DFT results

When rhenium at the coincidence-lattice interface of copper (111) with the (0001) face of β-phase Si3N4 (solute coverage 1 atom per 0.50 nm², 9:1 coincidence cell, 0° rotation, Si3N4 strained -0.3% and -0.3%) is calculated with r2SCAN meta-GGA (remark: not checked against measurements; an idealized interface, with no sites tried inside the Si3N4; the fracture surfaces are metastable; the conductor would break within itself first; holds only for this coverage, as the guest rebuilds the face; includes a transfer of charge that parted faces wouldn't have), the free-surface segregation energy of a solute from a substitutional site in bulk Cu to the Si3N4 fracture surface (negative if bound) is -0.81 eV.
We ran r2SCAN meta-GGA on Cr solute at the Σ5(210)[001] STGB in fcc Cu (0.86 nm² per solute atom) (remark: not checked against measurements) and found that its free surface segregation energy E_seg (bulk Cu substitutional reference, most stable site on either fracture surface, exothermic negative) is -0.23 eV.